Task: estimate the r²SCAN+SOC result for BaV2SiO8 in P-3.
Answer: valence spin splitting 0.00 meV, valence spin splitting coefficient α 0.00 eV Å, conduction spin splitting 0.00 meV and conduction spin splitting coefficient α 0.00 eV Å

Q: What does r²SCAN+SOC give for monoclinic C<sub>13</sub>H<sub>9</sub>N<sub>3</sub>O in Cc?
A: The valence spin splitting is 1 meV and the conduction spin splitting is 0.00 meV.

Q: What does r²SCAN+SOC give for trigonal CsTlRe<sub>2</sub>O<sub>8</sub> in P-3m1?
A: The valence spin splitting is 0.00 meV, the valence spin splitting coefficient α is 0.00 eV Å, the conduction spin splitting is 0.00 meV and the conduction spin splitting coefficient α is 0.00 eV Å.

Q: What does r²SCAN+SOC give for orthorhombic Ba<sub>5</sub>P<sub>2</sub>OSe in Cmc2<sub>1</sub>?
A: The valence spin splitting is 21 meV, the valence spin splitting coefficient α is 0.56 eV Å and the conduction spin splitting is 0.00 meV.

Task: estimate the r²SCAN+SOC result for orthorhombic Rb<sub>2</sub>O<sub>2</sub> (dirubidium peroxide) in Immm.
Answer: valence spin splitting 0.00 meV, valence spin splitting coefficient α 0.00 eV Å, conduction spin splitting 0.00 meV and conduction spin splitting coefficient α 0.00 eV Å

Task: estimate the r²SCAN+SOC result for orthorhombic CuSnIrS<sub>4</sub> in Imma.
Answer: valence spin splitting 0.00 meV, valence spin splitting coefficient α 0.00 eV Å, conduction spin splitting 0.00 meV and conduction spin splitting coefficient α 0.00 eV Å

Task: estimate the r²SCAN+SOC result for monoclinic AgCuO<sub>2</sub> in P2<sub>1</sub>/c.
Answer: valence spin splitting 0.00 meV, valence spin splitting coefficient α 0.00 eV Å, conduction spin splitting 0.00 meV and conduction spin splitting coefficient α 0.00 eV Å

Q: What does r²SCAN+SOC give for rhombohedral Y<sub>2</sub>ZnNiO<sub>6</sub> in R-3?
A: The valence spin splitting is 0.00 meV, the valence spin splitting coefficient α is 0.00 eV Å, the conduction spin splitting is 0.00 meV and the conduction spin splitting coefficient α is 0.00 eV Å.

Task: estimate the r²SCAN+SOC result for tetragonal FrGa<sub>3</sub> in I-4m2.
Answer: valence spin splitting 2 meV and conduction spin splitting 9 meV

Q: What does r²SCAN+SOC give for C40 chromium disilicide in P6<sub>2</sub>22?
A: The valence spin splitting is 0.00 meV and the conduction spin splitting is 0.00 meV.

Q: What does r²SCAN+SOC give for monoclinic Rb<sub>2</sub>SrCeS<sub>4</sub> in P2/m?
A: The valence spin splitting is 0.00 meV, the valence spin splitting coefficient α is 0.00 eV Å, the conduction spin splitting is 0.00 meV and the conduction spin splitting coefficient α is 0.00 eV Å.

Q: What does r²SCAN+SOC give for zincalstibite (Zn<sub>2</sub>AlSb(OH)<sub>12</sub>)?
A: The valence spin splitting is 0.00 meV, the valence spin splitting coefficient α is 0.00 eV Å, the conduction spin splitting is 0.00 meV and the conduction spin splitting coefficient α is 0.00 eV Å.

Task: estimate the r²SCAN+SOC result for triclinic C<sub>3</sub>H<sub>10</sub>Cl<sub>5</sub>Hg<sub>2</sub>N in P-1.
Answer: valence spin splitting 0.00 meV, valence spin splitting coefficient α 0.00 eV Å, conduction spin splitting 0.00 meV and conduction spin splitting coefficient α 0.00 eV Å

Q: What does r²SCAN+SOC give for monoclinic Ag<sub>3</sub>SbSe<sub>3</sub> in P2<sub>1</sub>/c?
A: The valence spin splitting is 0.00 meV, the valence spin splitting coefficient α is 0.00 eV Å, the conduction spin splitting is 0.00 meV and the conduction spin splitting coefficient α is 0.00 eV Å.

Task: estimate the r²SCAN+SOC result for orthorhombic calcium hafnium oxide in Pnma.
Answer: valence spin splitting 0.00 meV, valence spin splitting coefficient α 0.00 eV Å, conduction split off energy 0.24 eV, conduction spin splitting 0.00 meV and conduction spin splitting coefficient α 0.00 eV Å

Task: estimate the r²SCAN+SOC result for tetragonal K<sub>2</sub>TlInTe<sub>4</sub> in I-42m.
Answer: valence spin splitting 10 meV, conduction spin splitting 0.00 meV and conduction spin splitting coefficient α 0.08 eV Å

Task: estimate the r²SCAN+SOC result for orthorhombic Sr<sub>2</sub>CdSbP in Cmc2<sub>1</sub>.
Answer: valence spin splitting 6 meV, valence spin splitting coefficient α 0.30 eV Å, conduction spin splitting 0.00 meV and conduction spin splitting coefficient α 0.21 eV Å

Q: What does r²SCAN+SOC give for orthorhombic HfGeS<sub>4</sub> in Cmc2<sub>1</sub>?
A: The valence spin splitting is 0.00 meV and the conduction spin splitting is 2 meV.

Q: What does r²SCAN+SOC give for tetragonal ordered Sr<sub>0.5</sub>Ca<sub>0.5</sub>SiP<sub>2</sub> in I-4?
A: The valence spin splitting is 0.00 meV and the conduction spin splitting is 4 meV.

Q: What does r²SCAN+SOC give for LiBiIn4S8 in R3m?
A: The valence spin splitting is 4 meV and the conduction spin splitting is 0.00 meV.

Q: What does r²SCAN+SOC give for trigonal ZnTiN<sub>2</sub> (zinc titanium nitride) in P3m1?
A: The valence spin splitting is 0.00 meV and the conduction spin splitting is 0.00 meV.

Task: estimate the r²SCAN+SOC result for orthorhombic Na<sub>2</sub>Pd(NO<sub>2</sub>)<sub>4</sub> in Pna2<sub>1</sub>.
Answer: valence spin splitting 0.00 meV and conduction spin splitting 0.00 meV

Q: What does r²SCAN+SOC give for tetragonal Cd<sub>4</sub>SF<sub>6</sub> in P4<sub>2</sub>/nmc?
A: The valence spin splitting is 0.00 meV, the valence spin splitting coefficient α is 0.00 eV Å, the conduction spin splitting is 0.00 meV and the conduction spin splitting coefficient α is 0.00 eV Å.

Task: estimate the r²SCAN+SOC result for orthorhombic NaAgHgCl<sub>4</sub> in Imma.
Answer: valence spin splitting 0.00 meV, valence spin splitting coefficient α 0.00 eV Å, conduction spin splitting 0.00 meV and conduction spin splitting coefficient α 0.00 eV Å